DFT results

crystal  case  theory  remark  E$_{sol}$ (ref. free Co atom) [eV]
one additional Co atom in an amorphous SiOₓ network with x = 1.75  charge -1, Fermi level at mid-gap, mean over cells' lowest sites  DD-PBE0 on r2SCAN geometries  not checked against measurements; the glass is a bond-switching model; this method may prefer other sites  2.24